First-principles data

[time-dependent r2SCAN] rutile GeO2 [P42/mnm]: energy loss at the strongest EEL peak by time-dependent density functional theory = 26.2 eV
[time-dependent LDA] BeCN2 [Pna21]: energy loss at the strongest EEL peak by time-dependent density functional theory = 30.8 eV
[time-dependent r2SCAN] LiAlSiS4 [P-42c, no. 112]: energy loss at the strongest EEL peak by time-dependent density functional theory = 17.7 eV
[time-dependent r2SCAN] VS3 [Pnnm, no. 58]: energy loss at the strongest EEL peak by time-dependent density functional theory = 22.0 eV